{"formula": "2H-SiC", "case": "(0001) biaxial strain, ε = +1%", "measured": "unstrained SiC (2H, P63mc): electronic permittivity = 6.51 (in the basal plane)", "xc": "PBEsol", "lowest zone-center optical phonon frequency (negative if imaginary) [cm⁻¹]": 253.7, "mean electronic dielectric constant ε∞": 7.197}
{"formula": "Tl₂Te₅", "sg": "I4/m, No. 87", "xc": "PBEsol", "lowest zone-center optical phonon frequency (negative if imaginary) [cm⁻¹]": 14.15}